Calculated properties

| formula | symmetry | system | method | remark | result |
|---|---|---|---|---|---|
| tetragonal Be4UN4 | P4/nbm, no. 125 | - | r2SCAN meta-GGA | - | density ρ 6.78 g/cc; formation energy with respect to competing phases 124 meV atom⁻¹; cohesive energy per atom 5.62 eV atom⁻¹ |
| cubic TiVMnFe | F-43m, no. 216 | - | r2SCAN meta-GGA | - | average energy of a set of vacancies 1.80 eV |
| orthorhombic YRhO3 | Pnma, no. 62 | (130) surface plane | r2SCAN meta-GGA | may be polar | E_surf 2.0 J m⁻² |
| monoclinic Tl(SO4)F | C2/c, no. 15 | - | G0W0 with spin-orbit coupling | - | theoretical band gap Eg 4.6 eV |
| rhombohedral Cs2La2GeS2 | R-3m, no. 166 | - | optB86b-vdW | - | density ρ 4.23 g/cc; electronic DOS g(EF) 0.559 per eV per atom |
| monoclinic BiAsO3 | P21/c, no. 14 | - | r2SCAN meta-GGA | - | theoretical band gap Eg 3.1 eV |
| MgBe3Te4 | I-42m | interstitial H | r2SCAN meta-GGA | - | volume occupied by a single inserted H atom 5.7 Å3; change in the cell's net magnetic moment due to a single hydrogen interstitial 0.00 Bohr magnetons |
| rhombohedral InNb2CS2 | R-3m, no. 166 | - | r2SCAN meta-GGA | - | formation energy -0.9 eV atom⁻¹ |